- the transition state of the gas-phase oxidative addition Rh(CH2CHCH2)(CO)2 + PH3 → RhH(CH2CHCH2)(PH2)(CO)2, singlet path: ωB97X-D3(BJ) interatomic distance R(P-H) of the cleaving bond 1.50 Å, Mayer bond order of the breaking P–H bond 0.74, Rh-P distance (forming bond) 2.61 Å, Mayer bond order between the bond-forming Rh and P atoms 0.39, Rh-H distance (forming bond) 1.86 Å, Mayer bond order between the bond-forming Rh and H atoms 0.24